Calculated properties

WC predicts that the (11-20) facet of magnesium zinc oxide Mg3ZnO4 in P3m1, trigonal (4.9 Å film) (remark: doubtful: it includes the strain energy of another functional's geometry) has a γ_surf of 1.44 J/m².